1. Mg$_2$LaZn$_2$ (#139), biaxially strained by -3% in the (110) plane: SevenNet-l3i5 (machine-learned potential) (remark: without LO-TO splitting) top zone-centre optical mode 262 cm⁻¹